Calculated properties

When monoclinic Ca2NbN3 in #15 is calculated with r2SCAN, the mean distance from the Ca site to its first shell of neighbours is 2.542 Å.
We ran r²SCAN+rVV10 on monoclinic Ca5Se2I6 in #12 and found that its mean distance from the Ca site to its first shell of neighbours is 2.946 Å.
We ran PBEsol on monoclinic CaLaCuAsP in #8 and found that its mean distance from the Ca site to its first shell of neighbours is 2.962 Å.